First-principles data

Crystal, Symmetry, Functional, Remark, Highest phonon wavenumber at q = 0 (without LO–TO splitting) [cm⁻¹]
TiNb3Mo2C3, P3m1, PBEsol, without LO-TO splitting, 656